First-principles data

Crystal, Symmetry, Functional, Compression modulus [GPa]
Cu2AlGaTe4, "I-4, tetragonal", PBEsol+U, 55
Sc2AlGaN4, "C2/m, monoclinic", HISS, 251